DFT results

[DLPNO-CCSD(T)/CBS//B3LYP-D4 plus ωB97M-V/SMD solvation with no outer waters and a literature proton hydration energy] acid dissociation [TiO(C3H2O4)(H2O)3] ⇌ [Ti(C3H2O4)(OH)3(H2O)]⁻ + H⁺ in water, ligand, in any protonation state: malonate (remark: the same calculation in ωB97M-V/SMD missed its lab check; the method's mean absolute error on like measurements is 4.4 log units): pKa value at 25 °C = 8.8
[PBE0-D3(BJ)/SMD//B3LYP-D4 with 12 explicit outer waters] [TiF(OH)(H2O)4]²⁺(aq) ⇌ [TiOF(H2O)4]⁺(aq) + H⁺(aq) (remark: the same calculation in ωB97M-V/SMD missed its lab check; the method's mean absolute error on like measurements is 2.2 log units; a structure keeps a stray imaginary mode): pKa value at 25 °C = 0.0
[LC-ωPBE-D3(BJ)/SMD//B3LYP-D4 with no outer waters and a literature proton hydration energy] the aqueous equilibrium [Ge(C2H3O2)(OH)3(H2O)] ⇌ [Ge(C2H3O2)(OH)4]⁻ + H⁺, ligand, in any protonation state: acetate (remark: the same calculation in ωB97M-V/SMD missed its lab check; the method's mean absolute error on like measurements is 4.1 log units): pKa value at 25 °C = 2.3
[LC-ωPBE-D3(BJ)/SMD//B3LYP-D4 with no outer waters and a literature proton hydration energy] [Zn(C6H5N3)(H2O)5]²⁺(aq) ⇌ [Zn(C6H4N3)(H2O)5]⁺(aq) + H⁺(aq), ligand, in any protonation state: benzotriazole (remark: the same calculation in ωB97M-V/SMD missed its lab check; the method's mean absolute error on like measurements is 4.1 log units): pKa value at 25 °C = 7.6
[r2SCAN-D4/SMD//B3LYP-D4 with no outer waters and a literature proton hydration energy] the aqueous equilibrium [CeF4(H2O)2]⁻ ⇌ [CeF4(OH)(H2O)]²⁻ + H⁺ (remark: the same calculation in ωB97M-V/SMD missed its lab check; the method's mean absolute error on like measurements is 4.0 log units; Ce's f orbital was held fixed, which can move it by several kJ/mol): pKa value at 25 °C = 16.6
[r2SCAN-D4/SMD//B3LYP-D4 with no outer waters and a literature proton hydration energy] loss of H⁺ from the C4H14N3⁺ cation to give neutral C4H13N3 in water, ligand, in any protonation state: diethylenetriamine (remark: the same calculation in ωB97M-V/SMD missed its lab check; the method's mean absolute error on like measurements is 3.4 log units): pKa value at 25 °C = 11.7
[ωB97M-V/SMD//B3LYP-D4 with 12 explicit outer waters] acid dissociation [W(OH)4(H2O)2] ⇌ [W(OH)5(H2O)]⁻ + H⁺ in water (remark: this method missed its lab check; the method's mean absolute error on like measurements is 1.6 log units): pKa value at 25 °C = 7.7, standard reaction free energy ΔG° at 25 °C = 43.7 kJ/mol
[ωB97M-V/SMD//B3LYP-D4 with no outer waters and a literature proton hydration energy] reaction [Ga(C3H4N2)(H2O)5]³⁺ ⇌ [Ga(C3H4N2)(OH)(H2O)4]²⁺ + H⁺ in aqueous solution, ligand, in any protonation state: imidazole (remark: this method missed its lab check; the method's mean absolute error on like measurements is 4.1 log units): pKa value at 25 °C = -3.9, standard reaction free energy ΔG° at 25 °C = -22.3 kJ/mol
[r2SCAN-D4/SMD//B3LYP-D4 with no outer waters and a literature proton hydration energy] acid dissociation [NbOCl2(OH)(H2O)2] ⇌ [NbOCl2(OH)2(H2O)]⁻ + H⁺ in water (remark: the same calculation in ωB97M-V/SMD missed its lab check; the method's mean absolute error on like measurements is 4.0 log units): pKa value at 25 °C = 1.0
[PBE0-D3(BJ)/SMD//B3LYP-D4 with 12 explicit outer waters] acid dissociation [NbO(C2H4NO2)(OH)2(H2O)] ⇌ [NbO(C2H4NO2)(OH)3]⁻ + H⁺ in water, ligand, in any protonation state: glycinate (remark: the same calculation in ωB97M-V/SMD missed its lab check; the method's mean absolute error on like measurements is 2.2 log units): pKa value at 25 °C = 3.9
[ωB97M-V/SMD//B3LYP-D4 with 12 explicit outer waters plus a DLPNO-CCSD(T) correction found without them] ionization equilibrium CH2N4 ⇌ H⁺ + CHN4⁻ (aqueous), ligand, in any protonation state: tetrazolate (remark: the method's mean absolute error on like measurements is 1.0 log units): pKa value at 25 °C = 4.1
[DLPNO-CCSD(T)/CBS//B3LYP-D4 plus ωB97M-V/SMD solvation with no outer waters and a literature proton hydration energy] [Ga(HO2)(H2O)5]²⁺(aq) ⇌ [Ga(HO2)(OH)(H2O)4]⁺(aq) + H⁺(aq), ligand, in any protonation state: peroxide (remark: the same calculation in ωB97M-V/SMD missed its lab check; the method's mean absolute error on like measurements is 4.4 log units): pKa value at 25 °C = -0.6